Simulation summary

formula & space group & case & theory & result & experiment \\
\hline
Al$_3$PAsSb & C222 & -3% uniaxial deformation along [010] & B3PW91 & theoretical smallest direct gap 2.244 eV & - \\
BeZnSeTe & P3m1 & under an applied pressure of 0.5 GPa & DD-RSH-CAM & theoretical smallest direct gap 2.639 eV & - \\
rhombohedral KNbO$_3$ & - & biaxial ε$_∥$ = +0.5%, (10$\bar{1}$0) plane & HSE06 hybrid DFT & theoretical smallest direct gap 4.579 eV & - \\
Ba$_2$Se$_3$ & I4$_1$md & - & HSE06 hybrid DFT & theoretical smallest direct gap 1.647 eV & - \\
Ba2ZnSeO6 & Fm-3m & - & GW (G0W0 from r2SCAN) & theoretical smallest direct gap 1.347 eV & - \\
YAgTe$_2$ & P$\bar{3}$m1 & - & SCAN & theoretical smallest direct gap 1.342 eV & - \\
InAl2PAs2 & Imm2 & at 2 GPa & TPSSh & theoretical smallest direct gap 2.414 eV & - \\
InAlN$_2$ & P3m1 & under an applied pressure of 4 GPa & HSE06 hybrid DFT & theoretical smallest direct gap 2.174 eV & Al0.5In0.5N (alloy, wurtzite, P63mc): optical gap = 2.56 eV (film, sputtered on sapphire, degenerate n-type 10^20-10^21 cm-3, Burstein-Moss shifted) \\
GeSi$_2$ & P$\bar{3}$m1 & under an applied pressure of 1.5 GPa & B3PW91 & theoretical smallest direct gap 2.444 eV & - \\
SnGeO$_4$ & Pmmm & uniaxially strained by +4.5% along [100], zero transverse strain & r2SCAN+rVV10 & theoretical smallest direct gap 0.904 eV & - \\
La$_4$S$_2$TeSeH$_4$ & C2/m & +1.5% (010) biaxial strain, out-of-plane dimension fixed & r2SCAN+D4 & theoretical smallest direct gap 2.383 eV & - \\
RbScS$_2$ & P$\bar{3}$m1 & - & RS-DDH & theoretical smallest direct gap 3.431 eV & - \\
Rb$_2$TaNbO$_6$ & R3m & - & DFT-LDA & theoretical smallest direct gap 2.070 eV & - \\
InGa$_3$Te$_3$S & P3m1 & +2% (0001) biaxial strain, out-of-plane dimension fixed & HSE06+D3 & theoretical smallest direct gap 1.021 eV; E$_{strain}$ 6.467 meV atom⁻¹; mean in-plane stress σ$_∥$ (positive = tensile) 1.760 GPa & - \\
RbNaZn2P2 & P4mm & - & DD-RSH-CAM & theoretical smallest direct gap 1.489 eV & - \\
Ga$_2$SSe$_2$ & Imm2 & - & r2SCAN+D4 & theoretical smallest direct gap 1.919 eV & - \\